With PBEsol, we obtain for Rb3RhH6 in Fm-3m (remark: without LO-TO splitting) a maximum zone-center phonon frequency (no LO-TO splitting) of 1917 1/cm.
Calculations on CuScSrTe3 in P21/m with PET-OMAD-S (machine-learned potential) (remark: without LO-TO splitting) yield a maximum zone-center phonon frequency (no LO-TO splitting) of 235 1/cm.
Calculations on AuZr2B2 in Cmmm with PET-MAD-S 1.6 (machine-learned potential) (remark: without LO-TO splitting) yield a maximum zone-center phonon frequency (no LO-TO splitting) of 872 1/cm.
Calculations on Y6Sb5Se in C2/m with MACE-MPA-0 (machine-learned potential) (remark: without LO-TO splitting) yield a maximum zone-center phonon frequency (no LO-TO splitting) of 166 1/cm.